Computed values

compound; space group; theory; remark; result
AgBiTi4; Cmmm, orthorhombic; DFT (r2SCAN); metallic, and in good metals electrons carry most of the heat; "bulk/shear modulus ratio 2.46; v_l 4.61 km s⁻¹; shear sound velocity 2.37 km s⁻¹; v_m 2.65 km s⁻¹; Debye temperature 298 K; κ_L,min 0.74 W m⁻¹ K⁻¹"
BaLu2S4; Pnma, orthorhombic; DFT (r2SCAN); -; "electron effective mass along [010] 0.27 m0; c-axis electron effective mass 0.61 m0; conduction-band effective mass along a 0.99 m0"